DFT results

Q: What does DFT-r2SCAN give for orthorhombic Sc2NiC2 (#63)?
A: The ΔHf is -0.48 eV per atom.

Q: What does HSEsol give for CsBi2Br7 (Pnma)?
A: The calculated band gap is 3.22 eV.